Relaxed structures from a DFT study of these cases:
- N on Si's site with added H near the interface of pseudomorphic Si0.75Ge0.25 on Si(001)
- N on Si's site near the interface of pseudomorphic Si0.75Ge0.25 on Si(001)

They can include metastable forms and reference structures, such as a clean host or a free molecule. Learned potentials proposed many of the starting structures, and made any amorphous part.

A periodic cell (Ge30HNSi209), relaxed in r2SCAN:
241
Lattice="12.174 0 0 0 12.174 0 0 0 32.9198" pbc="T T T"
Si 7.917 0.594 0.696
Si 11.564 1.846 0.699
Si 3.039 3.025 0.716
Si 6.682 4.28 0.696
Ge 10.345 5.468 0.721
Si 1.831 6.679 0.713
Si 5.473 7.92 0.71
Ge 9.123 9.13 0.72
Ge 0.63 10.304 0.698
Si 4.272 11.559 0.722
Ge 0.015 0.017 2.098
Si 3.661 1.207 2.09
Ge 7.311 2.436 2.093
Si 10.967 3.622 2.114
Si 2.408 4.842 2.067
Si 6.109 6.1 2.062
Si 9.754 7.302 2.127
Si 1.234 8.472 2.114
Si 4.865 9.729 2.095
Si 8.477 10.971 2.098
Ge 4.254 5.479 3.445
Si 7.917 6.694 3.447
Si 1.868 0.595 3.479
Si 5.474 1.781 3.474
Si 9.165 3.013 3.492
Si 0.605 4.258 3.466
Si 11.586 7.88 3.485
Si 3.048 9.119 3.472
Si 6.68 10.336 3.476
Ge 10.312 11.553 3.51
Si 3.619 7.299 4.848
Si 7.308 8.495 4.808
Si 10.982 9.692 4.843
Si 2.477 10.953 4.834
Si 9.723 1.224 4.913
Ge 1.213 2.419 4.88
Ge 4.874 3.609 4.887
Ge 8.539 4.863 4.869
Si 0.007 6.058 4.863
Si 6.094 12.158 4.855
Si 7.892 0.608 6.248
Si 1.83 6.651 6.228
Ge 5.488 7.855 6.214
Ge 9.153 9.049 6.224
Ge 0.636 10.34 6.233
Si 4.269 11.588 6.219
Si 11.541 1.806 6.286
Si 3.036 3.025 6.295
Si 6.714 4.228 6.275
Si 10.391 5.444 6.269
Si 0.019 0.003 7.646
Si 3.663 1.201 7.635
Si 7.31 2.415 7.637
Si 2.438 4.851 7.637
Si 6.088 6.026 7.64
Si 1.216 8.459 7.588
Ge 4.889 9.749 7.612
Ge 8.543 10.932 7.639
Si 10.967 3.631 7.66
Si 9.743 7.22 7.653
Si 1.843 0.606 9.01
Si 5.484 1.824 8.998
Si 9.132 3.006 9.015
Si 0.629 4.238 9.023
Si 4.272 5.409 9.005
Si 7.912 6.616 8.996
Ge 11.59 7.874 9.041
Ge 3.011 9.092 9.003
Si 6.711 10.294 9.028
Si 10.401 11.536 9.019
Si 9.761 1.171 10.353
Si 1.272 2.435 10.39
Si 4.876 3.615 10.407
Si 8.486 4.817 10.382
Si 0.072 6.032 10.44
Ge 3.668 7.226 10.43
Ge 7.301 8.438 10.431
Si 10.968 9.732 10.424
Si 2.378 10.934 10.36
Ge 6.128 12.156 10.374
Ge 10.331 5.484 11.746
Ge 4.223 11.508 11.73
Si 7.985 0.577 11.752
Ge 11.595 1.777 11.755
Si 3.071 3.011 11.801
Si 6.695 4.205 11.79
Si 9.146 9.129 11.785
Si 0.621 10.319 11.784
Si 1.873 6.615 11.872
Si 5.478 7.775 11.869
Si 3.671 1.161 13.12
Si 7.335 2.362 13.092
Si 9.704 7.313 13.146
Si 1.25 8.498 13.143
Si 8.546 10.945 13.148
Ge 10.942 3.637 13.19
Ge 4.891 9.672 13.184
Si 0.036 12.128 13.177
Si 2.525 4.794 13.275
Si 6.064 5.945 13.28
Si 1.876 0.58 14.506
Ge 5.509 1.77 14.456
Si 9.058 3.049 14.525
Si 0.629 4.256 14.528
Si 7.906 6.685 14.53
Ge 11.548 7.943 14.517
Si 6.748 10.32 14.539
Si 10.364 11.558 14.513
Si 3.028 9.099 14.557
Si 4.289 5.382 14.822
H 5.005 3.269 15.636
Ge 9.765 1.241 15.903
Ge 1.368 2.475 15.905
Si 8.361 4.84 15.892
Ge 12.128 6.06 15.935
Si 7.307 8.504 15.902
Si 10.944 9.779 15.922
Si 2.45 10.953 15.904
Si 6.118 12.138 15.851
Si 3.625 7.317 15.97
N 4.719 4.12 16.27
Si 3.245 3.301 17.238
Si 6.405 4.361 17.218
Si 4.285 11.617 17.235
Si 7.878 0.628 17.261
Si 11.634 1.879 17.29
Si 10.217 5.455 17.28
Si 1.789 6.752 17.326
Si 5.459 7.989 17.286
Si 9.114 9.155 17.269
Si 0.605 10.394 17.266
Si 3.72 1.339 18.543
Si 7.191 2.499 18.542
Si 0.008 0.042 18.634
Si 10.931 3.677 18.634
Si 9.711 7.325 18.629
Si 4.858 9.815 18.641
Si 8.505 10.991 18.632
Si 2.432 4.956 18.676
Si 6.027 6.168 18.659
Si 1.191 8.586 18.654
Si 1.861 0.701 19.927
Si 9.058 3.084 19.93
Si 5.475 1.859 20.007
Si 0.586 4.295 19.992
Si 4.239 5.549 20.05
Si 7.892 6.726 19.996
Si 11.539 7.944 19.994
Si 3.035 9.185 19.998
Si 6.689 10.385 20.005
Si 10.339 11.601 19.982
Si 9.693 1.26 21.317
Si 1.209 2.472 21.341
Si 8.502 4.893 21.342
Si 2.442 11.036 21.323
Si 6.082 0.033 21.366
Si 4.857 3.69 21.364
Si 12.165 6.125 21.355
Si 3.632 7.374 21.39
Si 7.286 8.553 21.361
Si 10.938 9.776 21.351
Si 7.905 0.638 22.721
Si 11.537 1.861 22.682
Si 3.028 3.079 22.718
Si 6.687 4.289 22.722
Si 10.334 5.502 22.705
Si 1.807 6.738 22.73
Si 5.471 7.953 22.737
Si 9.118 9.16 22.718
Si 0.605 10.401 22.688
Si 4.252 11.604 22.719
Si 12.151 0.038 24.059
Si 3.639 1.252 24.08
Si 7.296 2.461 24.083
Si 10.947 3.678 24.068
Si 2.423 4.904 24.081
Si 6.079 6.115 24.084
Si 9.729 7.328 24.072
Si 1.204 8.574 24.071
Si 4.859 9.779 24.088
Si 8.511 10.984 24.083
Si 1.806 0.638 25.43
Si 5.469 1.85 25.442
Si 9.126 3.064 25.44
Si 0.598 4.285 25.438
Si 4.253 5.501 25.443
Si 7.909 6.717 25.442
Si 11.556 7.944 25.434
Si 3.032 9.16 25.441
Si 6.687 10.376 25.448
Si 10.34 11.589 25.439
Si 6.077 0.024 26.808
Si 9.733 1.238 26.806
Si 1.208 2.459 26.803
Si 4.862 3.673 26.804
Si 8.515 4.886 26.804
Si 12.166 6.113 26.798
Si 3.643 7.328 26.799
Si 7.299 8.542 26.803
Si 10.947 9.761 26.803
Si 2.421 10.985 26.799
Si 7.905 0.624 28.168
Si 11.562 1.843 28.17
Si 3.039 3.058 28.166
Si 6.689 4.272 28.167
Si 10.343 5.491 28.164
Si 1.821 6.712 28.163
Si 5.473 7.925 28.16
Si 9.124 9.147 28.168
Si 0.604 10.363 28.164
Si 4.249 11.583 28.166
Si 0 0.012 29.528
Si 3.647 1.233 29.534
Si 7.296 2.444 29.534
Si 10.953 3.666 29.535
Si 2.432 4.884 29.526
Si 6.075 6.096 29.526
Si 9.73 7.313 29.524
Si 1.216 8.536 29.527
Si 4.866 9.748 29.52
Si 8.516 10.972 29.532
Si 1.825 0.613 30.896
Si 5.473 1.831 30.903
Si 9.124 3.045 30.894
Si 0.614 4.268 30.893
Si 4.255 5.484 30.898
Si 7.902 6.701 30.884
Si 11.562 7.912 30.88
Si 3.051 9.13 30.89
Si 6.688 10.355 30.889
Si 10.349 11.577 30.888
Si 8.495 4.869 32.242
Si 0.017 6.098 32.25
Si 7.275 8.518 32.245
Si 10.952 9.737 32.226
Si 2.472 10.961 32.246
Si 6.085 -0.001 32.264
Si 9.741 1.22 32.263
Si 1.218 2.438 32.259
Si 4.856 3.655 32.267
Si 3.65 7.306 32.269

A periodic cell (Ge30HNSi209, charge +1, net moment 1 μB), relaxed in r2SCAN:
241
Lattice="12.174 0 0 0 12.174 0 0 0 32.9198" pbc="T T T"
Si 7.916 0.597 0.695
Si 11.564 1.851 0.699
Si 3.039 3.029 0.716
Si 6.682 4.284 0.695
Ge 10.344 5.472 0.721
Si 1.831 6.682 0.712
Si 5.472 7.923 0.71
Ge 9.122 9.133 0.719
Ge 0.63 10.307 0.696
Si 4.271 11.562 0.722
Ge 0.015 0.021 2.095
Si 3.66 1.211 2.088
Ge 7.311 2.44 2.091
Si 10.967 3.627 2.114
Si 2.408 4.846 2.066
Si 6.108 6.104 2.061
Si 9.753 7.306 2.125
Si 1.233 8.476 2.113
Si 4.863 9.733 2.094
Si 8.476 10.975 2.096
Ge 4.253 5.485 3.442
Si 7.916 6.7 3.445
Si 1.866 0.6 3.476
Si 5.473 1.786 3.47
Si 9.164 3.017 3.489
Si 0.605 4.265 3.466
Si 11.585 7.886 3.482
Si 3.047 9.125 3.47
Si 6.678 10.341 3.473
Ge 10.312 11.558 3.507
Si 3.617 7.305 4.845
Si 7.306 8.502 4.804
Si 10.981 9.698 4.839
Si 2.474 10.959 4.831
Si 9.722 1.228 4.909
Ge 1.211 2.424 4.876
Ge 4.873 3.615 4.883
Ge 8.537 4.868 4.864
Si 0.007 6.066 4.863
Si 6.092 12.164 4.851
Si 7.891 0.614 6.242
Si 1.83 6.662 6.229
Ge 5.487 7.862 6.209
Ge 9.152 9.056 6.219
Ge 0.633 10.347 6.231
Si 4.267 11.595 6.213
Si 11.54 1.813 6.281
Si 3.035 3.032 6.289
Si 6.712 4.235 6.27
Si 10.388 5.451 6.264
Si 0.013 0.01 7.643
Si 3.659 1.207 7.628
Si 7.309 2.421 7.63
Si 2.436 4.858 7.632
Si 6.087 6.034 7.635
Si 9.742 7.228 7.647
Si 1.215 8.472 7.589
Ge 4.888 9.757 7.607
Ge 8.541 10.94 7.634
Si 10.964 3.639 7.653
Si 1.84 0.613 9.003
Si 5.481 1.831 8.986
Si 9.13 3.013 9.008
Si 0.625 4.248 9.015
Si 4.269 5.42 8.997
Si 7.911 6.627 8.988
Ge 11.587 7.881 9.036
Ge 3.015 9.105 9.004
Si 6.71 10.3 9.022
Si 10.396 11.542 9.018
Si 9.76 1.184 10.35
Si 1.261 2.441 10.378
Si 4.874 3.622 10.392
Si 8.491 4.828 10.371
Si 0.067 6.04 10.434
Ge 3.665 7.234 10.426
Ge 7.302 8.446 10.426
Si 10.965 9.738 10.419
Si 2.371 10.947 10.362
Ge 6.127 12.168 10.366
Si 7.982 0.575 11.748
Ge 10.329 5.493 11.743
Ge 4.234 11.508 11.727
Ge 11.594 1.782 11.754
Si 3.06 3.036 11.779
Si 6.688 4.231 11.77
Si 9.146 9.134 11.782
Si 0.616 10.321 11.783
Si 1.868 6.625 11.864
Si 5.476 7.787 11.86
Si 3.602 1.175 13.1
Si 7.375 2.409 13.072
Si 9.706 7.321 13.145
Si 1.245 8.5 13.141
Ge 10.946 3.646 13.182
Ge 4.885 9.674 13.189
Si 8.547 10.95 13.151
Si 0.024 12.127 13.173
Si 2.512 4.8 13.265
Si 6.071 5.961 13.271
Ge 5.565 1.58 14.324
Si 1.851 0.566 14.524
Si 9.08 3.059 14.54
Si 0.628 4.258 14.53
Si 7.909 6.696 14.528
Ge 11.548 7.943 14.519
Si 6.748 10.318 14.532
Si 10.363 11.555 14.518
Si 3.025 9.086 14.556
Si 4.292 5.373 14.796
H 5.016 3.228 15.619
Ge 9.771 1.238 15.907
Ge 1.352 2.469 15.905
Si 8.376 4.854 15.893
Ge 12.13 6.061 15.937
Si 7.308 8.508 15.912
Si 10.944 9.776 15.926
Si 2.446 10.935 15.908
Si 6.125 12.108 15.915
Si 3.629 7.301 15.971
N 4.744 4.049 16.219
Si 3.239 3.267 17.235
Si 6.429 4.341 17.216
Si 7.901 0.63 17.284
Si 11.63 1.874 17.304
Si 10.227 5.456 17.29
Si 1.792 6.743 17.327
Si 5.46 7.979 17.287
Si 9.118 9.152 17.277
Si 0.603 10.386 17.274
Si 4.264 11.599 17.257
Si 0.009 0.035 18.642
Si 3.718 1.324 18.562
Si 7.2 2.49 18.562
Si 10.933 3.674 18.642
Si 9.715 7.323 18.637
Si 8.51 10.981 18.646
Si 2.442 4.944 18.671
Si 6.027 6.154 18.655
Si 1.195 8.577 18.659
Si 4.858 9.798 18.654
Si 1.855 0.694 19.941
Si 9.066 3.082 19.946
Si 5.476 1.853 20.019
Si 0.595 4.286 19.994
Si 7.894 6.715 19.996
Si 11.543 7.938 20
Si 3.033 9.177 20.008
Si 6.69 10.378 20.012
Si 10.343 11.596 19.994
Si 4.242 5.538 20.052
Si 9.696 1.254 21.328
Si 2.443 11.029 21.333
Si 6.083 0.025 21.375
Si 1.211 2.468 21.351
Si 4.859 3.685 21.373
Si 8.504 4.889 21.352
Si 12.172 6.118 21.357
Si 3.635 7.364 21.394
Si 7.286 8.543 21.363
Si 10.941 9.77 21.359
Si 7.907 0.633 22.728
Si 11.538 1.858 22.691
Si 3.029 3.075 22.726
Si 6.689 4.285 22.73
Si 10.339 5.497 22.709
Si 1.81 6.732 22.735
Si 5.471 7.947 22.741
Si 9.119 9.152 22.721
Si 0.606 10.397 22.696
Si 4.253 11.599 22.727
Si 12.152 0.034 24.066
Si 3.64 1.248 24.087
Si 7.297 2.457 24.089
Si 10.948 3.675 24.075
Si 2.425 4.9 24.088
Si 6.08 6.111 24.091
Si 9.733 7.324 24.076
Si 1.207 8.569 24.076
Si 4.861 9.773 24.093
Si 8.512 10.978 24.086
Si 1.808 0.635 25.436
Si 5.47 1.847 25.448
Si 9.127 3.062 25.445
Si 0.599 4.282 25.443
Si 4.254 5.499 25.448
Si 7.912 6.714 25.446
Si 11.558 7.941 25.438
Si 3.034 9.157 25.446
Si 10.341 11.586 25.443
Si 6.688 10.372 25.451
Si 6.078 0.021 26.812
Si 9.734 1.236 26.81
Si 1.209 2.457 26.807
Si 4.863 3.671 26.809
Si 8.517 4.885 26.808
Si 12.167 6.111 26.802
Si 3.644 7.326 26.804
Si 7.301 8.54 26.806
Si 10.949 9.759 26.807
Si 2.422 10.983 26.803
Si 7.906 0.624 28.171
Si 11.562 1.842 28.172
Si 3.04 3.058 28.169
Si 6.69 4.272 28.171
Si 10.343 5.491 28.167
Si 1.822 6.712 28.166
Si 5.474 7.924 28.163
Si 9.125 9.147 28.17
Si 0.604 10.362 28.167
Si 4.25 11.582 28.169
Si 0 0.013 29.53
Si 3.647 1.233 29.536
Si 7.296 2.444 29.536
Si 10.953 3.666 29.537
Si 2.432 4.884 29.529
Si 6.076 6.096 29.528
Si 9.731 7.314 29.526
Si 1.217 8.536 29.53
Si 4.867 9.748 29.522
Si 8.517 10.972 29.534
Si 1.826 0.614 30.897
Si 5.473 1.833 30.904
Si 9.124 3.047 30.895
Si 0.614 4.27 30.894
Si 4.255 5.485 30.899
Si 7.902 6.703 30.886
Si 11.562 7.914 30.881
Si 3.052 9.131 30.891
Si 6.688 10.356 30.89
Si 10.349 11.579 30.889
Si 8.495 4.871 32.243
Si 0.017 6.1 32.25
Si 7.275 8.52 32.245
Si 10.952 9.74 32.226
Si 2.472 10.963 32.246
Si 6.085 0.001 32.264
Si 9.741 1.223 32.264
Si 1.218 2.441 32.259
Si 4.856 3.657 32.267
Si 3.649 7.308 32.269

A periodic cell (Ge30HNSi209, charge +1, net moment 1 μB), relaxed in r2SCAN:
241
Lattice="12.174 0 0 0 12.174 0 0 0 32.9198" pbc="T T T"
Si 7.91 0.599 0.691
Si 11.558 1.854 0.698
Si 3.033 3.032 0.716
Si 6.675 4.287 0.694
Ge 10.337 5.473 0.719
Si 1.823 6.685 0.713
Si 5.463 7.927 0.71
Ge 9.116 9.134 0.717
Ge 0.624 10.309 0.694
Si 4.264 11.565 0.719
Ge 0.003 0.023 2.093
Si 3.648 1.213 2.086
Ge 7.298 2.44 2.087
Si 10.956 3.629 2.113
Si 2.395 4.849 2.067
Si 6.094 6.108 2.059
Si 9.739 7.307 2.123
Si 1.219 8.479 2.113
Si 4.846 9.737 2.093
Si 8.464 10.976 2.092
Ge 4.236 5.496 3.443
Si 7.897 6.708 3.442
Si 1.851 0.607 3.475
Si 5.458 1.794 3.467
Si 9.147 3.022 3.485
Si 0.589 4.273 3.467
Si 11.567 7.891 3.481
Si 3.025 9.135 3.472
Si 6.66 10.35 3.466
Ge 10.296 11.564 3.502
Si 3.595 7.317 4.846
Si 7.279 8.513 4.799
Si 10.956 9.704 4.837
Si 2.445 10.969 4.837
Si 6.071 12.17 4.847
Si 9.699 1.232 4.904
Ge 1.19 2.429 4.875
Ge 4.85 3.622 4.879
Ge 8.511 4.873 4.855
Si 12.16 6.074 4.864
Si 7.865 0.623 6.239
Si 1.804 6.682 6.231
Ge 5.461 7.881 6.211
Ge 9.118 9.075 6.212
Ge 0.595 10.361 6.237
Si 4.243 11.607 6.21
Si 11.512 1.819 6.276
Si 3.011 3.045 6.287
Si 6.686 4.247 6.265
Si 10.357 5.46 6.254
Si 3.629 1.217 7.622
Si 7.277 2.43 7.624
Si 10.926 3.644 7.638
Si 2.405 4.873 7.626
Si 6.056 6.047 7.627
Si 9.7 7.242 7.626
Si 1.189 8.493 7.597
Ge 4.861 9.777 7.613
Ge 8.506 10.953 7.639
Si 12.133 0.019 7.655
Si 1.802 0.615 8.986
Si 5.449 1.843 8.982
Si 9.094 3.024 9.002
Si 0.58 4.263 8.993
Si 4.237 5.439 8.992
Si 7.875 6.646 8.979
Ge 11.533 7.905 9.01
Ge 2.99 9.136 9.016
Si 6.678 10.324 9.037
Si 10.332 11.572 9.05
Si 1.2 2.439 10.336
Si 8.458 4.843 10.35
Ge 6.09 0.02 10.386
Si 9.672 1.217 10.397
Si 4.835 3.634 10.38
Si 0.003 6.063 10.393
Ge 3.639 7.255 10.424
Ge 7.27 8.459 10.426
Si 10.921 9.748 10.416
Si 2.348 10.981 10.383
Ge 11.553 1.787 11.743
Si 2.989 3.037 11.722
Si 6.656 4.262 11.745
Ge 10.284 5.513 11.729
Si 7.88 0.644 11.838
Si 1.793 6.657 11.801
Si 9.104 9.157 11.79
Si 0.581 10.319 11.77
Ge 4.206 11.557 11.768
Si 5.451 7.809 11.868
Si 3.517 1.228 13.118
Si 2.389 4.812 13.141
Si 9.664 7.333 13.145
Si 1.219 8.502 13.131
Si 12.138 12.111 13.147
Si 7.243 2.511 13.182
Ge 10.895 3.653 13.154
Ge 4.857 9.697 13.198
Si 8.496 10.977 13.161
Si 6.03 5.958 13.257
Si 1.782 0.512 14.502
Ge 5.305 1.917 14.538
Si 0.581 4.238 14.499
Si 7.867 6.721 14.541
Ge 11.529 7.935 14.511
Si 10.324 11.552 14.518
Si 9.06 3.084 14.552
Si 4.177 5.216 14.618
Si 3.024 9.02 14.555
Si 6.689 10.419 14.552
N 4.432 3.609 15.656
Ge 9.725 1.233 15.903
Ge 1.214 2.396 15.859
Si 8.561 4.931 15.908
Ge 0.035 6.072 15.92
Si 3.681 7.178 15.919
Si 7.296 8.569 15.908
Si 10.939 9.771 15.92
Si 2.438 10.888 15.893
Si 6.045 0.066 15.953
H 5.286 3.844 16.22
Si 3.163 3.111 17.025
Si 7.894 0.618 17.305
Si 11.571 1.835 17.308
Si 10.365 5.486 17.309
Si 1.863 6.716 17.308
Si 5.488 7.912 17.261
Si 9.128 9.142 17.278
Si 0.606 10.357 17.269
Si 4.244 11.545 17.269
Si 6.969 4.364 17.488
Si 3.723 1.298 18.518
Si 0.021 0.01 18.639
Si 2.53 4.856 18.556
Si 9.755 7.325 18.646
Si 1.23 8.546 18.642
Si 4.876 9.733 18.634
Si 8.525 10.962 18.647
Si 7.366 2.429 18.7
Si 10.982 3.661 18.655
Si 6.122 6.15 18.69
Si 1.879 0.677 19.93
Si 5.494 1.846 19.991
Si 0.684 4.253 19.952
Si 4.288 5.486 19.999
Si 7.957 6.732 20.042
Si 11.587 7.925 20.001
Si 3.056 9.148 20.001
Si 6.702 10.35 20.003
Si 10.366 11.574 20.001
Si 9.19 3.047 20.051
Si 1.25 2.448 21.348
Si 0.049 6.084 21.328
Si 2.47 11.009 21.321
Si 6.097 0.012 21.352
Si 9.775 1.21 21.39
Si 4.891 3.664 21.364
Si 8.548 4.882 21.378
Si 3.665 7.316 21.357
Si 7.325 8.55 21.39
Si 10.976 9.751 21.363
Si 7.926 0.615 22.722
Si 11.605 1.834 22.727
Si 3.064 3.057 22.722
Si 6.716 4.269 22.729
Si 10.393 5.483 22.711
Si 1.845 6.708 22.72
Si 5.491 7.92 22.725
Si 9.157 9.15 22.738
Si 0.64 10.384 22.696
Si 4.277 11.583 22.719
Si 0.026 0.01 24.088
Si 3.668 1.23 24.085
Si 7.32 2.439 24.086
Si 10.981 3.66 24.083
Si 2.45 4.881 24.084
Si 6.101 6.095 24.086
Si 9.769 7.309 24.076
Si 1.237 8.547 24.065
Si 4.879 9.75 24.079
Si 8.536 10.972 24.095
Si 5.492 1.833 25.447
Si 9.149 3.05 25.442
Si 0.626 4.272 25.448
Si 4.274 5.485 25.446
Si 7.936 6.699 25.438
Si 11.587 7.932 25.437
Si 3.055 9.143 25.441
Si 6.705 10.354 25.445
Si 10.365 11.581 25.448
Si 1.845 0.62 25.451
Si 6.093 0.004 26.808
Si 9.752 1.228 26.813
Si 1.229 2.445 26.812
Si 4.879 3.657 26.807
Si 8.531 4.872 26.805
Si 0.012 6.101 26.804
Si 3.66 7.313 26.801
Si 7.318 8.524 26.8
Si 10.967 9.75 26.806
Si 2.446 10.965 26.809
Si 7.918 0.614 28.168
Si 11.576 1.838 28.174
Si 3.055 3.051 28.172
Si 6.702 4.263 28.168
Si 10.356 5.484 28.164
Si 1.836 6.705 28.167
Si 5.488 7.914 28.159
Si 9.139 9.138 28.166
Si 0.618 10.356 28.168
Si 4.268 11.571 28.173
Si 0.008 0.006 29.53
Si 3.655 1.224 29.536
Si 7.302 2.435 29.533
Si 10.961 3.661 29.537
Si 2.44 4.878 29.529
Si 6.082 6.087 29.527
Si 9.736 7.306 29.524
Si 1.224 8.529 29.53
Si 4.878 9.737 29.523
Si 8.524 10.963 29.531
Si 1.829 0.612 30.897
Si 5.477 1.83 30.904
Si 9.127 3.044 30.893
Si 0.618 4.269 30.894
Si 4.258 5.483 30.9
Si 7.904 6.699 30.884
Si 11.564 7.911 30.88
Si 3.056 9.128 30.89
Si 6.694 10.352 30.889
Si 10.353 11.576 30.887
Si 8.491 4.868 32.241
Si 7.272 8.516 32.245
Si 10.95 9.736 32.224
Si 2.47 10.961 32.243
Si 9.739 1.22 32.261
Si 1.216 2.439 32.259
Si 4.853 3.654 32.267
Si 0.014 6.098 32.25
Si 3.645 7.305 32.269
Si 6.083 12.171 32.261
